Calculated properties

compound, symmetry, observed, functional, remark, result
zinc metasilicate ilmenite, -, "ZnSiO3 (phase not stated): formation enthalpy -1263 kJ/mol, or -2.6171 eV/atom (298 K)", vdW-DF2, doubtful: it includes the strain energy of another functional's geometry, ΔEf -2.18 eV/atom
elpasolite caesium lithium yttrium chloride, "Fm-3m, cubic", -, GGA-PBEsol, without LO-TO splitting, top zone-centre optical mode 281 cm⁻¹